{"formula": "CoCsF₄", "sg": "#123", "xc": "PBE", "calculated minimum direct band gap [eV]": 0.40}
{"formula": "RaRbBr₃", "sg": "#62", "xc": "HSE06", "calculated band gap [eV]": 5.3}
{"formula": "NaCaVO4", "sg": "Cmcm", "xc": "r2SCAN+rVV10", "formation energy [eV atom⁻¹]": -2.9}
{"formula": "Ni₄Lu₅Ca₃Ge₁₂", "sg": "#47", "xc": "r2SCAN", "mean atomic volume [Å3/atom]": 19}
{"formula": "SmRh2Al3", "sg": "P6/mmm", "xc": "PBE", "formation energy [eV atom⁻¹]": -0.8}
{"formula": "La2PdIn8", "sg": "P4/mmm", "xc": "r2SCAN", "modulus of rigidity [GPa]": 31.2, "E [GPa]": 80}
{"formula": "TaBS", "sg": "Cmcm", "xc": "r2SCAN+rVV10", "formation energy [eV atom⁻¹]": -0.6}
{"formula": "spinel ZnY₂Se₄", "xc": "r2SCAN", "density ρ [g/cc]": 4.93, "decomposition energy (negative if stable) [meV atom⁻¹]": 49, "E_coh [eV atom⁻¹]": 4.60}
{"formula": "Li2PbCl6", "sg": "P-31c", "xc": "r2SCAN+rVV10", "net magnetic moment μ [Bohr magnetons per atom]": 0.0}
{"formula": "Sn₃La₅", "sg": "#140", "xc": "PBE", "maximum on-site magnetic moment [Bohr magnetons]": 0.09, "Js [T]": 0.05, "Fermi-level spin polarization magnitude [%]": 24, "E(lowest non-FM order) − E(FM) [meV per magnetic atom]": 3}
{"formula": "Cs2GeF6", "sg": "Fm-3m", "xc": "PBE0", "formation energy [eV atom⁻¹]": -2.9}
{"formula": "CrCsICl₂", "sg": "#140", "xc": "r2SCAN", "mean atomic volume [Å3/atom]": 31}
{"formula": "Rh₂HfSc", "sg": "#225", "xc": "r2SCAN", "formation energy [eV atom⁻¹]": -1.0}
{"formula": "AgTlS", "sg": "#63", "xc": "HSE06", "calculated band gap [eV]": 1.5}
{"formula": "Cu₂KF₅", "sg": "#26", "xc": "r2SCAN", "density ρ [g/cc]": 3.42, "decomposition energy (negative if stable) [meV atom⁻¹]": 90, "E_coh [eV atom⁻¹]": 3.72}
{"formula": "N-phase sodium metaniobate", "xc": "GW (G₀W₀@r2SCAN)", "calculated band gap [eV]": 4.6, "lab value": "NaNbO3 (Pbcm): band gap 3.4 eV (approximate typical value)"}
{"formula": "KRh2PS", "sg": "Pnma", "xc": "r2SCAN+rVV10", "density ρ [g/cc]": 5.25, "decomposition energy (negative if stable) [meV atom⁻¹]": 245, "E_coh [eV atom⁻¹]": 4.57, "electronic DOS g(EF) [per eV per atom]": 0.53}
{"formula": "Au₂PtPd", "sg": "#166", "xc": "r2SCAN", "mean atomic volume [Å3/atom]": 16}
{"formula": "Ti₉O", "sg": "#12", "xc": "PBE", "net magnetic moment μ [Bohr magnetons per atom]": 0.0}
{"formula": "KCr3As3", "sg": "P21/m", "case": "no spin", "xc": "r2SCAN", "formation energy [eV atom⁻¹]": -0.2}
{"formula": "BaMoO3", "sg": "P21/m", "xc": "r2SCAN+U", "calculated band gap [eV]": 1.0}
{"formula": "Bi₂YLi₃", "sg": "#164", "xc": "r2SCAN", "bulk elastic modulus [GPa]": 42}
{"formula": "ThCs₃O₃I", "sg": "#176", "xc": "r2SCAN", "formation energy [eV atom⁻¹]": -2.3}
{"formula": "Cd₂NaCsS₃", "sg": "#160", "xc": "HSE06", "net magnetic moment μ [Bohr magnetons per atom]": 0.0}